Computed values

| Compound | Case | Method | Remark | Carbon 1s ionisation energy referred to the adsorbate-free surface's vacuum level after calibration against a single measured line [eV] |
|---|---|---|---|---|
| OH-terminated amorphous SiO2 (4.1 OH nm⁻²) | C atom (in C2H6HfO2; bonded to 3 H and O; 0.9 Å above the adsorbate-free surface's top heavy atom) of the adsorbed product of the step O-H* + O-Hf(OMe)3* → (O)2Hf(OMe)2* + MeOH (earlier: Hf(OMe)4 monomer binds at O-H and loses OMe as MeOH), coverage 0.69 × 10¹⁴ cm⁻² | r2SCAN ΔSCF on r2SCAN+rVV10 geometries | its lab check passed, but had no case like this; one small patch, and a learned potential made the glass; the surface is metastable, as it has a lower form; the product may have lower forms | 292.58 |